Calculated properties

compound, space group, method, remark, formation energy [eV per atom]
CdHg2ZnTe4, Pmm2, MACE-MPA-0+D3(BJ) (machine-learned potential), -, -0.23
SnGeSiN4, Pm, PET-OMAD-S (machine-learned potential), -, -0.36
Ti2CSn MAX phase, P6_3/mmc, rSCAN, doubtful: it includes the strain energy of another functional's geometry, -0.82
Cs2SnGeCl6, P4/m, MACE-MPA-0 (machine-learned potential), -, -1.50
ordered In0.5Ga0.5As, P3m1, GGA-PBEsol, -, -0.22
Mo3Fe3In2, R-3m, MACE-MPA-0 (machine-learned potential), -, 0.30
HfMoN2, P-3m1, revTPSS, doubtful: it includes the strain energy of another functional's geometry, -0.92
LiSbMn2O6, P4mm, PBE+U, -, -1.72